Computed values

We ran a fit to the RPA's screening (on r2SCAN's bands) on zinc scandium gallium oxide (ZnScGaO4) (space group R3m, rhombohedral) and found that its range-separation parameter of the model dielectric function is 1.45 Å⁻¹.
When SbAs3Se6 (space group P21) is calculated with a fit to the RPA's screening (on r2SCAN's bands), the range-separation parameter of the model dielectric function is 1.19 Å⁻¹.
When BeGeN2 (space group Pna21, orthorhombic) is calculated with a fit to the RPA's screening (on r2SCAN's bands), the range-separation parameter of the model dielectric function is 1.47 Å⁻¹.
We ran a fit to the RPA's screening (on r2SCAN's bands) on Sn2Zn2Sb3As (space group C2, monoclinic) and found that its range-separation parameter of the model dielectric function is 1.14 Å⁻¹.
When AlGa2AsTe3 (space group Cm, monoclinic) is calculated with a fit to the RPA's screening (on r2SCAN's bands), the range-separation parameter of the model dielectric function is 1.16 Å⁻¹.
We ran a fit to the RPA's screening (on r2SCAN's bands) on BaZn2O3 (space group Cmc21) and found that its range-separation parameter of the model dielectric function is 1.36 Å⁻¹.
When strontium silver selenide (SrAg2Se2) (space group P-3m1, trigonal) is calculated with a fit to the RPA's screening (on r2SCAN's bands), the range-separation parameter of the model dielectric function is 1.26 Å⁻¹.
When TlBF4 (space group Pnma, orthorhombic) is calculated with a fit to the RPA's screening (on r2SCAN's bands), the range-separation parameter of the model dielectric function is 1.33 Å⁻¹.